Computed values

Sn2Te3 (space group P-3m1) by HSE06 -> theoretical band gap 0.00 eV
Hf2ZnGa5 (space group Cmmm, #65) by PET-MAD-S 1.6 (machine-learned potential) -> lowest optical phonon at the zone centre (negative if imaginary) -66.14 cm⁻¹
CoPt4Zn (space group P4/mmm, #123) by WC -> magnetic moment 0.44 μB/atom
CdZn2S2Te (space group P3m1, #156) by PBEsol -> elastic constant C33 108.8 GPa, elastic constant C44 20.38 GPa, Poisson's ratio (Hill average) 0.327, longitudinal speed of sound in a polycrystal 4.272 km/s, transverse speed of sound in a polycrystal 2.168 km/s, elastic Debye temperature 251.3 K
SrSnS3 (space group C2/m, #12) by AM05 -> hole mass (harmonic mean over directions) 0.605 m_e
AuInSn (space group P6_3mc, #186) by PET-OMat-S (machine-learned potential) (remark: without LO-TO splitting) -> highest zone-center phonon 116 cm-1
CaMg5Bi4 (space group P-3m1) by PBEsol (remark: without LO-TO splitting) -> highest zone-center phonon 233 cm-1
GeSi7 (space group Amm2) by r2SCAN -> volume 20.4 Å³/atom
HgGaCl (space group P3m1, #156) by r2SCAN+rVV10 -> electron effective mass 0.29 m_e
Pb2BiSbSe5 (space group Cm) by PBEsol -> formation energy -0.36 eV/atom
Mg2PtRhCu4 (space group I4/mmm, #139) by PBEsol -> lowest optical phonon at the zone centre (negative if imaginary) 78.87 cm⁻¹
Ba3CaH4N4 (space group I4mm, #107) by PBE0 (remark: doubtful: it includes the strain energy of another functional's geometry) -> energy of mixing from BaHN and CaHN in the I4mm structure 42.18 meV/atom
GaMoO4F (space group P4/nmm) by SevenNet-0 (machine-learned potential) (remark: without LO-TO splitting) -> highest zone-center phonon 943 cm-1
rutile ruthenium dioxide, +0.5% uniaxial strain along [100] by HSE06 -> theoretical band gap 0.00 eV [experiment: unstrained RuO2 (rutile, P42/mnm): band gap 0 eV (metallic, no gap)]
CaBiSe3 (space group C2/m, #12) by r2SCAN -> volume 31.4 Å³/atom
Li2InO2F (space group P-3m1, #164) by r2SCAN -> theoretical smallest direct gap 3.700 eV
PtCu3 (space group Pmmm, #47) by r2SCAN -> volume 12.6 Å³/atom
HfTi5Mo2Ga4 (space group C2/m), +1.6% biaxial strain in the (001) plane by HSE06 -> theoretical band gap 0.00 eV
CdHg4STe4 (space group Imm2, #44) by PET-MAD-S 1.6 (machine-learned potential) -> shear modulus (Hill average) 12.85 GPa, Young's modulus (Hill average) 34.94 GPa, Poisson's ratio (Hill average) 0.360, longitudinal speed of sound in a polycrystal 2.843 km/s, transverse speed of sound in a polycrystal 1.331 km/s, elastic Debye temperature 138.6 K
Cu3Ir4Sn2 (space group P-3m1, #164) by r2SCAN (remark: without LO-TO splitting) -> highest zone-center phonon 209 cm-1
ordered ZnIn0.5Ga0.5 (space group P4/mmm, #123) by r2SCAN+rVV10 -> density of states within about 0.2 eV of the Fermi level 0.327 states/eV per atom
CsGaGeSeS3 (space group P1, #1) by LDA -> electron effective mass 0.35 m_e
Ba2TaSnO6 (space group P4/mmm), +0.75% uniaxial strain along [110] by PBEsol (remark: without LO-TO splitting) -> highest zone-center phonon 658 cm-1
HfZrTa2Si2 (space group I4mm, #107) by r2SCAN -> density of states within about 0.2 eV of the Fermi level 0.410 states/eV per atom
Ba2Au3 (space group R-3m, #166) by r2SCAN+SOC -> density of states within about 0.2 eV of the Fermi level 0.537 states/eV per atom
AlB6N4P3 (space group R3m, #160), +1.5% biaxial strain in the (0001) plane by MACE-MPA-0 (machine-learned potential) -> volume 9.1 Å³/atom
SrCu2 (space group P6/mmm, #191) by PBEsol -> elastic constant C13 36.27 GPa, elastic constant C33 61.12 GPa, elastic constant C44 28.11 GPa, Drude plasma energy (mean over directions) 5.149 eV, Drude plasma energy (in the basal plane) 5.538 eV, Drude plasma energy (along c) 4.266 eV
CaMgAl (space group Imma, #74) by HSE06 -> bulk modulus 41 GPa
tungsten digermanide (WGe2) (space group I4/mmm, #139), -0.75% uniaxial strain along [100] by optB88-vdW -> volume 15.5 Å³/atom
Ag2Pt5Cu (space group I4/mmm) by HSE06 (remark: doubtful: it includes the strain energy of another functional's geometry) -> formation energy -0.05 eV/atom
Sc6O (space group P-31m, #162), -4.5% uniaxial strain along [0001] by HSE06 -> lowest optical phonon at the zone centre (negative if imaginary) 158.4 cm⁻¹
GaAl2Sb3 (space group C222, #21) by r2SCAN -> volume 29.3 Å³/atom